[PBEsol] AlZr4N3 (P6_3/mmc): mean atomic volume = 13.9 Å³/atom